compound; symmetry; case; functional; remark; result
Ba3In2(PO4)4; P21/c; holes; r²SCAN with spin–orbit coupling; The holes are so heavy that they may hop rather than move in bands, which the calculation assumes; "peak τ-scaled power factor σS²/τ at 300 K 5.0 ×10¹⁰ W/(m K² s); peak τ-scaled power factor σS²/τ at 600 K 5.7 ×10¹⁰ W/(m K² s); peak τ-scaled power factor σS²/τ at 900 K 5.9 ×10¹⁰ W/(m K² s)"
WSe2; P-6m2; electrons; HSE06 with spin–orbit coupling; -; peak relaxation-time-normalized power factor at 300 K with S at least 100 μV K⁻¹ in absolute value 15 ×10¹⁰ W/(m K² s)